First-principles data

crystal; symmetry; system; method; work function [eV]; measured
LaPtBN; P4/nmm; (100) surface, 9.5 Å film; r2SCAN+SOC; 3.07; -
orthorhombic USeTe; #62; (110)-oriented surface, 7.3 Å film; LDA; 4.50; -
monoclinic Sc₃Ag₂Ga₄; #12; (001)-oriented surface, 21.8 Å film; r2SCAN; 4.15; -
Cu3Ge; P63/mmc; (0001) surface, 12.5 Å film; r2SCAN; 4.73; Cu3Ge (ε1, orthorhombic, Pmmn): work function = 4.47 eV (film, epitaxial on c-plane sapphire, average, calibrated against HOPG, KPFM)